At the HSE06 level, B2Al2NP3 (space group C2) shows a theoretical bandgap of 0.86 eV.

At the PBEsol level, Ti6Al3C2N (space group Cm) (-1.2% biaxial strain in the (010) plane) shows an average DOS within approximately ±0.4 eV of the Fermi level of 0.436 states/eV per atom, a strain energy of 4.042 meV atom⁻¹ and an avg. in-plane stress (+ = tension) of -4.222 GPa.

At the RPA@r2SCAN level, silicon tetrachloride (space group I-42m) shows a formation energy per atom of -1.43 eV/atom.

At the PBEsol+DMFT level, RuPt2Al4 (space group R-3m) (uniaxial strain ε = -2% along [0001]) shows a maximum dynamically screened moment of a d shell in the paramagnetic state of 0.049 Bohr magnetons, a largest unscreened (instantaneous) d-shell local moment of 1.365 Bohr magnetons and a quasiparticle mass enhancement of 1.052.